Simulation summary

r2SCAN on r2SCAN+rVV10 geometries gives an N atom (in NH; bonded to H, and to N and Si of the surface) of reacted NH (turned into H3N2 (with NH2 from the slab, on Si)) on β-Si$_{3}$N$_{4}$ (0001) with surface densities of 6.0 nm⁻² for NH$_{2}$ and 6.0 nm⁻² for NH (coverage = 0.67/nm2) (remark: other products may be lower) a N Bader charge (ground state) of -1.18 e, an atoms-in-molecules (AIM) charge on N with the core vacancy present and its charge counted of -1.06 e and a Bader electrons gained by the adsorbate upon core-hole creation (overestimates the charge transfer) of 0.61.